Within DFT (PBEsol), germanium replacing arsenic (Ge(As)) in Cu5SnAs (P4/mmm) (sublattice concentration 1/4) is found to have a density of states N(E) averaged over approximately E_F ± 0.4 eV of 0.282 states/eV per atom.

Within r2SCAN+SOC, lead replacing indium (Pb(In)) in Mg9InSn2 (P4/mmm) (sublattice concentration 1/4) is found to have a density of states N(E) averaged over approximately E_F ± 0.4 eV of 0.362 states/eV per atom.

Ni substituting for Ru in Ru3Ir (P63/mmc) (1 in 18) was studied in DFT-LDA, where its density of states N(E) averaged over approximately E_F ± 0.4 eV equals 0.898 states/eV per atom.

Within GAM, magnesium replacing scandium (Mg(Sc)) in ScCu2O4 (C2/c) (sublattice concentration 1/4) (remark: doubtful: the cells may differ in a second way, such as a distortion that only some of them made, so their differences needn't come from the stated change) is found to have a density of states N(E) averaged over approximately E_F ± 0.4 eV of 0.394 states/eV per atom.

Within DFT (PBEsol), Pd substituting for Pt in TiPtCu4 (F-43m) (25% Pd) is found to have a density of states N(E) averaged over approximately E_F ± 0.4 eV of 0.512 states/eV per atom.

Gallium replacing aluminum (Ga(Al)) (site 3 of 3) in RuNi4Al5 (P4/mmm) (sublattice concentration 1/20) was studied in DFT (PBEsol), where its density of states N(E) averaged over approximately E_F ± 0.4 eV equals 0.452 states/eV per atom.

Hafnium replacing tantalum (Hf(Ta)) (site 1 of 2) in TaIr (Pmma) (sublattice concentration 1/12) was studied in HSE06 hybrid DFT, where its density of states N(E) averaged over approximately E_F ± 0.4 eV equals 0.602 states/eV per atom.

Phosphorus replacing tellurium (P(Te)) (site 3 of 3) in SnPt3S5Te3 (P1) (sublattice concentration 1/6) was studied in optB88-vdW, where its density of states N(E) averaged over approximately E_F ± 0.4 eV equals 0.271 states/eV per atom.

Within vdW-DF, iridium replacing rhodium (Ir(Rh)) in CrRh2Se4 (P-1) (sublattice concentration 1/8) is found to have a density of states N(E) averaged over approximately E_F ± 0.4 eV of 0.437 states/eV per atom, a total spin moment per cell of 0.055 Bohr magnetons and a maximum local spin moment of 3.389 Bohr magnetons.

Within HSE06 hybrid DFT, AuSn4Sb (C2/c) is found to have a density of states N(E) averaged over approximately E_F ± 0.4 eV of 0.421 states/eV per atom.

Within r2SCAN meta-GGA, a neutral germanium vacancy defect (v(Ge)) (site 11 of 11) in ordered Sn0.0625Ge0.6875Si0.25 (P1) (32 atoms per supercell) is found to have a density of states N(E) averaged over approximately E_F ± 0.4 eV of 0.149 states/eV per atom.

Within r2SCAN meta-GGA, palladium replacing nickel (Pd(Ni)) in CoNi2Au3Sn6 (C2/m) (16.7% Pd doping) is found to have a density of states N(E) averaged over approximately E_F ± 0.4 eV of 0.447 states/eV per atom.

Within HSE06 hybrid DFT, chromium replacing molybdenum (Cr(Mo)) (site 4 of 5) in TiNbMo5 (Fmm2) (20% Cr doping) is found to have a density of states N(E) averaged over approximately E_F ± 0.4 eV of 0.630 states/eV per atom.

Ba2MgAu4Ge3 (P-4m2) was studied in DFT (PBEsol), where its density of states N(E) averaged over approximately E_F ± 0.4 eV equals 0.443 states/eV per atom.

A neutral scandium vacancy defect (v(Sc)) in ScZrSi (P4/nmm) (24 atoms per supercell) was studied in vdW-DF-C09, where its density of states N(E) averaged over approximately E_F ± 0.4 eV equals 0.844 states/eV per atom.

TiCoPdGa (I-4m2) was studied in HSE06 hybrid DFT, where its density of states N(E) averaged over approximately E_F ± 0.4 eV equals 0.210 states/eV per atom.

Within PBEsol+SOC, FeMnCo2Ni8 (P-31m) is found to have a density of states N(E) averaged over approximately E_F ± 0.4 eV of 1.242 states/eV per atom, a maximum local spin moment of 2.922 Bohr magnetons and a maximum absolute site-resolved orbital moment m_orb of 0.078 Bohr magnetons.

Fe3Ni8 (C2/m) was studied in HSE12s, where its density of states N(E) averaged over approximately E_F ± 0.4 eV equals 0.269 states/eV per atom.

A neutral Ta-on-W antisite (8-fold site) in TaW2Mo4 (I4mm) (35-atom cell) was studied in AM05, where its density of states N(E) averaged over approximately E_F ± 0.4 eV equals 0.468 states/eV per atom.

B substituting for N in Zr3InN2 (P63/mmc) (1 in 12) was studied in HSE06 hybrid DFT, where its density of states N(E) averaged over approximately E_F ± 0.4 eV equals 0.369 states/eV per atom.

Within rev-vdW-DF2, WHfTe4 (Cm) is found to have a density of states N(E) averaged over approximately E_F ± 0.4 eV of 0.651 states/eV per atom.

Within SG4, Y3Zn (Cmmm) is found to have a density of states N(E) averaged over approximately E_F ± 0.4 eV of 1.244 states/eV per atom.

Mg3Zr2Ga3 (Pmmm) was studied in DFT-LDA, where its density of states N(E) averaged over approximately E_F ± 0.4 eV equals 0.358 states/eV per atom.

ZnVAlO4 (Imma) was studied in DFT (PBEsol), where its density of states N(E) averaged over approximately E_F ± 0.4 eV equals 0.344 states/eV per atom, its spin polarisation near the Fermi level equals 98.14 % and its maximum local spin moment equals 1.570 Bohr magnetons.

Within DFT (PBEsol), Mo2RhCo (P4/mmm) is found to have a density of states N(E) averaged over approximately E_F ± 0.4 eV of 0.725 states/eV per atom.

Gallium replacing copper (Ga(Cu)) (site 2 of 3) in η2-AlCu (20% Ga doping) was studied in DFT-LDA, where its density of states N(E) averaged over approximately E_F ± 0.4 eV equals 0.291 states/eV per atom.

Within HSE06 hybrid DFT, a neutral strontium vacancy defect (v(Sr)) in Sr2CaLaIr (P4/mmm) (30 atoms per supercell) is found to have a density of states N(E) averaged over approximately E_F ± 0.4 eV of 0.711 states/eV per atom.

Bismuth replacing silicon (Bi(Si)) in tantalum disilicide (TaSi2) (P3112) (sublattice concentration 1/18) was studied in r2SCAN meta-GGA, where its density of states N(E) averaged over approximately E_F ± 0.4 eV equals 0.289 states/eV per atom.

Ti4AlSiC2 (P-6m2) was studied in DFT (PBEsol), where its density of states N(E) averaged over approximately E_F ± 0.4 eV equals 0.392 states/eV per atom.

Within HSE06 hybrid DFT, indium(I) sulfide (In2S) (R-3m) is found to have a density of states N(E) averaged over approximately E_F ± 0.4 eV of 0.278 states/eV per atom.

Neutral interstitial hydrogen (H(i)) in LaCu5 (F-43m) (24 atoms per supercell) was studied in SCAN+rVV10, where its density of states N(E) averaged over approximately E_F ± 0.4 eV equals 0.414 states/eV per atom.

Phosphorus replacing nitrogen (P(N)) in Mn6CN2 (P-31m) (sublattice concentration 1/6) was studied in SOGGA, where its density of states N(E) averaged over approximately E_F ± 0.4 eV equals 0.799 states/eV per atom, its spin polarisation near the Fermi level equals 8.92 %, its total spin moment per cell equals 38.09 Bohr magnetons and its maximum local spin moment equals 2.231 Bohr magnetons.